DFT results

We ran ωB97X-D3(BJ) on gaseous MgPhCl (name: chloro(phenyl)magnesium) and found that its centre-to-ligand Mg–C distance is 2.061 Å, its distance between the magnesium and chlorine atoms is 2.186 Å and its carbon–magnesium–chlorine angle is 180 °.